DFT results

Q: What does r²SCAN give for the (331) surface of purple plague (AuAl2) (space group Fm-3m)?
A: The surface energy is 1.31 J/m².

Task: estimate the r2SCANh result for tristrontium tungstate (Sr3WO6) (space group R-3, rhombohedral).
Answer: electronic permittivity 3.48, lowest optical vibration at Γ 85 cm⁻¹ and highest vibration at Γ, with the longitudinal shift 802 cm⁻¹

Task: estimate the DD-r2SCANH with spin-orbit coupling result for Ba1 Cu1 Se3 Y1 (space group Cmcm, orthorhombic).
Answer: excess of the least direct gap over the band gap by DD-r2SCANH 0.29 eV

Task: estimate the r²SCAN result for Mg24 Sb24 Sr11 (space group R-3, rhombohedral).
Answer: formation energy -0.88 eV per atom